First-principles data

Task: estimate the mBJ result for GaIn3Se2Te2 in No. 22 (at 1.5 GPa).
Answer: computed band gap 0.0 eV

Q: What does r2SCAN give for C3GeSi4 in No. 38 (+1% uniaxial strain along [001])?
A: The density of electronic states g(E) within roughly 0.2 eV on either side of the Fermi level is 0.094 states/eV per atom, the total energy per atom referenced to zero strain is 0.934 meV atom⁻¹ and the applied uniaxial stress (σ > 0 for tension) is 2.422 GPa.

Q: What does PBEsol give for AlFeLa2O6 in No. 148?
A: The total magnetic moment per atom is 0.5 μB/atom.

Task: estimate the LDA result for CoPd in No. 221.
Answer: density of electronic states g(E) within roughly 0.2 eV on either side of the Fermi level 1.696 states/eV per atom, average vF 2.358 10⁵ m/s, spin polarization near the Fermi level -83.58 % and largest local spin magnetic moment μ_spin 1.892 μ_B
Measurements on CoPd (phase not stated) find an ordered moment of 2 μB (for Co, neutron diffraction).

Task: estimate the PBEsol result for Ga3P2As in I-4m2.
Answer: mass density 4.580 g/cm3, nearest-neighbor distance averaged over all atoms 2.376 Å, a-axis lattice constant 3.899 Å, unit-cell edge length c 16.50 Å and mean bond length between the Ga site and its 4 nearest neighbours 2.386 Å

Task: estimate the PBE+D3(BJ) result for Nb2Se6Ta in No. 12 (+3% biaxial strain in the (001) plane, other dimensions held).
Answer: computed band gap 0.0 eV

Q: What does PBE give for AlCNbTi in No. 164 (+1.5% biaxial strain in the (0001) plane)?
A: The strain perpendicular to the (0001) plane is -0.874 %.

Task: estimate the PBEsol result for GeSn in No. 156 (-2.4% biaxial strain in the (0001) plane).
Answer: strain perpendicular to the (0001) plane 1.559 %